We ran DD-r2SCAN on Sb on Ge's site next to a vacancy of Ge in diamond-cubic Ge [Fd-3m] (net spin 2 μB at charge -1 and 1 μB at charge -2) (remark: the spin is unsure; depends on the cell's size; such values missed their lab check) and found that its vertical luminescence energy for conduction-band electron capture, initial defect charge -1 is 0.30 eV, its vertical excitation energy from the defect level to the CBM, initial charge state -2 is 0.40 eV, its vertical optical emission energy, defect to valence band, charge -2 before capture is 0.31 eV and its vertical optical transition energy for hole ionization at q = -1 is 0.40 eV.

When polar orthorhombic Hf$_{0.5}$Zr$_{0.5}$O$_{2}$ (space group 29) with cation-site Sr at 6.25% and compensating O vacancies on 3.12% of the O sublattice ((111)-oriented film, ε = +2% (biaxial), one Hf$_{15}$Zr$_{15}$Sr$_{2}$O$_{62}$ special quasirandom structure, monodomain, x1 along the long cell axis, x3 along P referenced to fluorite) is calculated with DFT-LDA (remark: not checked against measurements), the C11 is 289 GPa, the C22 is 350 GPa, the C33 is 360 GPa, the C23 is 117 GPa, the C13 is 108 GPa and the C12 is 129 GPa.